Crystal, System, Functional, Remark, "E_seg at the most stable site (reference: most stable site in bulk Cu, negative = bound) [eV]"
C at the Σ17 (410)[001] symmetric tilt grain boundary in fcc Cu, 1.26 solute atoms per nm², GGA-PBEsol, the same calculation in r2SCAN missed its lab check, -0.98